Simulation summary

Calculations on a Fe-on-Ga substitution (Fe$_\text{Ga}$) in IGZO (InGaZnO$_{4}$) (space group P2/m) (Ga and Zn ordered in rows, charge +1, spin 2, about Cs symmetry, nucleus: Ga with 5 O at 1.87 to 2.15 Å, 3.32 Å from the atom with the most spin, mean of 2 alike) with DD-PBE0 on HSE06 geometries (remark: the sign means little, as η is near 1) yield a ⁶⁹Ga quadrupolar coupling constant C$_{Q}$ of -8.35 MHz.

With DFT-HSE06, we obtain for a Ga monovacancy (V$_\text{Ga}$) in β-gallia (charge +1, spin 1, on the Ga site with 4 O at a mean 1.84 Å, about C1 symmetry, nucleus: Ga with 6 O at 1.91 to 2.08 Å, 1.99 Å from the atom with the most spin) (remark: a lower, rearranged state exists; the state is in doubt) a ⁶⁹Ga quadrupolar coupling constant C$_{Q}$ of 11.8 MHz, an asymmetry parameter η of 0.04, an atomic spin population (Voronoi partitioning) of -0.007 electrons, a PAW-sphere s spin population of the atom of -0.005 electrons, a N$_{p}$↑ − N$_{p}$↓ in the atom's PAW sphere of -0.007 electrons and a d contribution to the site's PAW-sphere spin magnetisation of 0.001 electrons.

Calculations on Mn on Ga's site in wurtzite GaN (space group P63mc) (charge 0, spin 2, about C3v symmetry, nucleus: Ga with 4 N at 1.94 to 1.97 Å, 3.17 Å from the atom with the most spin, mean of 3 alike) with DD-PBE0 on HSE06 geometries yield a ⁶⁹Ga quadrupolar coupling constant C$_{Q}$ of 7.75 MHz and an atomic spin population (Voronoi partitioning) of 0.009 electrons.